DFT results

HSE gives zinc-blende beryllium telluride a net magnetic moment μ of 0.00 μ_B/atom.